According to GGA-PBE, ordered AlAs₀.₂₅P₀.₇₅ (space group Pm3̄m) has a computed E_gap of 0.00 eV.
According to r²SCAN, Ti₄Ni₄PtGeSi₂ (space group Pm) has a computed E_gap of 0.00 eV.